crystal & symmetry & system & method & remark & relaxed ΔW$_{sep}$ per Ta atom (bulk-to-surface E$_{seg}$, negative if embrittling) [eV] & change in relaxed work of separation ΔW$_{sep}$/W$_{sep}$,0 relative to the pure crystal [%] \\
\hline
Ru & P6$_3$/mmc, No. 194 & cleavage through a sheet of Ta on Ru sites in the (0001) plane, Ta areal density 7.9 nm⁻², i.e. 1 per 2 in-plane primitive cells, uncharged cell, interlayer spacing 2.13 Å at the cut & RPBE on rescaled r2SCAN geometries & the same calculation in r2SCAN missed its lab check & -0.05 & -1.4 \\